Calculated properties

Lu2Rh3Al9 (space group Cmcm) was studied in DFT (r2SCAN), where its ΔEf equals -0.9 eV per atom.
Within DFT (r2SCAN), LaIrB (space group P2_1/c) is found to have a ΔEf of -0.8 eV per atom.